| crystal | case | functional | remark | result |
|---|---|---|---|---|
| 3C polytype of SiC (F-43m) with vanadium substituting for 3.12% of the carbon at a dopant density of 1.5×10²¹ cm⁻³ | without spin-orbit coupling, r2SCAN cell size and shape kept as before doping, periodically spaced neutral dopants, local point group 3m | HSE06 on r²SCAN geometries | not checked against measurements; the valence band edge is ill-defined | calculated centre of gravity of the lowest minority-spin impurity band in the gap above the valence-band edge 0.79 eV; calculated bottom of the lowest minority-spin impurity band in the gap, above the valence band edge 0.71 eV; calculated lowest spin-minority gap impurity band, upper edge above the VBM 1.07 eV; occupancy f of the lowest minority-spin impurity band (IB) in the gap 100 %; V character of the lowest minority spin in-gap impurity band 40 %; neighbor-atom character around V of the lowest in-gap impurity band in the minority-spin channel 27 % |
| Cd-doped Si (Fd-3m, 3.9×10²⁰ cm⁻³, 0.781 at.% substitutional Cd) | periodic charge-neutral doping, pristine r2SCAN lattice constants, SOC not included | LAK on r²SCAN geometries | not checked against measurements; its carriers are neither clearly free nor bound; the valence band edge is ill-defined | calculated centre of gravity of the lowest minority-spin impurity band in the gap above the valence-band edge 0.08 eV; calculated bottom of the lowest minority-spin impurity band in the gap, above the valence band edge -0.04 eV; calculated lowest spin-minority gap impurity band, upper edge above the VBM 0.57 eV; occupancy f of the lowest minority-spin impurity band (IB) in the gap 90 %; Cd character of the lowest minority spin in-gap impurity band 21 %; neighbor-atom character around Cd of the lowest in-gap impurity band in the minority-spin channel 35 % |
| zinc-blende SiC (3C, F-43m) containing 7.6×10²⁰ Tl atoms/cm³ in place of 1.56% of the C atoms | periodic charge-neutral doping, pristine r2SCAN lattice constants, SOC not included | TASK on r²SCAN geometries | not checked against measurements | calculated centre of gravity of the lowest minority-spin impurity band in the gap above the valence-band edge 1.62 eV; calculated bottom of the lowest minority-spin impurity band in the gap, above the valence band edge 1.48 eV; calculated lowest spin-minority gap impurity band, upper edge above the VBM 1.89 eV; occupancy f of the lowest minority-spin impurity band (IB) in the gap 100 %; Tl character of the lowest minority spin in-gap impurity band 31 %; neighbor-atom character around Tl of the lowest in-gap impurity band in the minority-spin channel 25 % |
| Sn-doped GaN (P63mc, 6.25% of N sites substituted, 2.7×10²¹ cm⁻³) | periodic charge-neutral doping, pristine r2SCAN lattice constants, SOC not included | r2SCAN | not checked against measurements | calculated centre of gravity of the lowest minority-spin impurity band in the gap above the valence-band edge 0.98 eV; calculated bottom of the lowest minority-spin impurity band in the gap, above the valence band edge 0.40 eV; calculated lowest spin-minority gap impurity band, upper edge above the VBM 1.28 eV; occupancy f of the lowest minority-spin impurity band (IB) in the gap 100 %; Sn character of the lowest minority spin in-gap impurity band 35 %; neighbor-atom character around Sn of the lowest in-gap impurity band in the minority-spin channel 31 % |